When Be1 Si1 Zr1 (No. 194) ((11-20) in-plane biaxial strain of -2%) is calculated with PBEsol, the lowest optical phonon at the zone centre (negative if imaginary) is 192.1 cm⁻¹.
When AgInSnO4 (Pmc21) is calculated with MACE-MPA-0 (machine-learned potential), the lowest optical phonon at the zone centre (negative if imaginary) is 50.20 cm⁻¹.
When L12 TiAl3 (Pm-3m) is calculated with PET-MAD-S 1.6 (machine-learned potential), the lowest optical phonon at the zone centre (negative if imaginary) is 277.7 cm⁻¹.
We ran r2SCAN on Al1 B1 Sb2 (No. 156) and found that its lowest optical phonon at the zone centre (negative if imaginary) is 57.20 cm⁻¹.
When Bi1 K1 Mg1 (No. 129) is calculated with AM05, the lowest optical phonon at the zone centre (negative if imaginary) is 52.89 cm⁻¹.
We ran PET-OMat-S (machine-learned potential) on Br3 Pb1 Rb1 (No. 221) (pressure: 2 GPa) and found that its lowest optical phonon at the zone centre (negative if imaginary) is -28.56 cm⁻¹.
We ran SevenNet-0 (machine-learned potential) on In1 N5 Sc3 Y1 (No. 160) and found that its lowest optical phonon at the zone centre (negative if imaginary) is 87.01 cm⁻¹.
We ran PBE+D3(BJ) on ZrTiS2Se2 (P3m1) and found that its lowest optical phonon at the zone centre (negative if imaginary) is 36.77 cm⁻¹.
When Y4ZnP4O (P-43m) is calculated with SevenNet-0 (machine-learned potential), the lowest optical phonon at the zone centre (negative if imaginary) is 79.63 cm⁻¹.
Measurements on unstrained In1 P1 S4 (I-4) find a refractive index of 2.4253 (at 508.6 nm, in the basal plane). We ran r2SCAN on In1 P1 S4 (No. 82) ((100) in-plane biaxial strain of -1.5%) and found that its lowest optical phonon at the zone centre (negative if imaginary) is 83.94 cm⁻¹, its mean electronic relative permittivity is 5.213 and its long-wavelength refractive index (mean over directions) is 2.283.
When cubic Laves phase ThRu2 ((001) in-plane biaxial strain of -1%) is calculated with r2SCAN, the lowest optical phonon at the zone centre (negative if imaginary) is 19.94 cm⁻¹.
We ran PBE on Se1 Te1 Zn2 (No. 160) and found that its lowest optical phonon at the zone centre (negative if imaginary) is 44.99 cm⁻¹.
Measurements on unstrained BAs (zincblende, F-43m) find a refractive index of 3.29 (298 K). We ran PBEsol on cubic BAs (sheared by +3.38% between the [001] and [110] axes) and found that its lowest optical phonon at the zone centre (negative if imaginary) is 675.9 cm⁻¹, its mean electronic relative permittivity is 9.911 and its long-wavelength refractive index (mean over directions) is 3.148.
When Ni1 Pt1 Si1 (No. 216) is calculated with PBE, the lowest optical phonon at the zone centre (negative if imaginary) is 174.5 cm⁻¹.
Measurements on HfO2 (phase not stated) find an electronic permittivity of 4 (from refractive index squared) and a refractive index of 2.08 (at 480 nm). We ran PBEsol on anatase HfO2 and found that its lowest optical phonon at the zone centre (negative if imaginary) is 115.5 cm⁻¹, its mean electronic relative permittivity is 4.140, its long-wavelength refractive index (mean over directions) is 2.035 and its birefringence (extraordinary less ordinary index) is -0.025.
When K1 Li1 N2 Sn1 (No. 115) is calculated with PBEsol+D3(BJ), the lowest optical phonon at the zone centre (negative if imaginary) is 96.55 cm⁻¹.
We ran PBEsol on C4 Pd1 Pt1 Rb4 (No. 164) ((0001) in-plane biaxial strain of +3%) and found that its lowest optical phonon at the zone centre (negative if imaginary) is 32.05 cm⁻¹.
We ran GFN1-xTB (tight binding) on Al7P2As5 (R3m) and found that its lowest optical phonon at the zone centre (negative if imaginary) is 33.41 cm⁻¹.
We ran PBE on Ba2 O6 S1 Zn1 (No. 225) and found that its lowest optical phonon at the zone centre (negative if imaginary) is -71.96 cm⁻¹.
We ran MACE-MPA-0 (machine-learned potential) on In5As3Sb2 (I-4m2) and found that its lowest optical phonon at the zone centre (negative if imaginary) is 37.07 cm⁻¹.
We ran PET-OMat-S (machine-learned potential) on L12 ScAl3 ((001) in-plane biaxial strain of +1.5%) and found that its lowest optical phonon at the zone centre (negative if imaginary) is 213.9 cm⁻¹.
We ran rigid-ion Morse (force field) on antiferrodistortive SrTiO3 ((001) in-plane biaxial strain of -3%) (remark: doubtful) and found that its lowest optical phonon at the zone centre (negative if imaginary) is 173.8 cm⁻¹.
We ran PBEsol on wurtzite GaP (No. 186) ((0001) in-plane biaxial strain of +1.5%) and found that its lowest optical phonon at the zone centre (negative if imaginary) is 74.84 cm⁻¹.
When a two-dimensional crystal of S2 W1 (ε_biax = +3% in plane) is calculated with PET-OMat-S+D3(BJ) (machine-learned potential), the lowest optical phonon at the zone centre (negative if imaginary) is 282.5 cm⁻¹.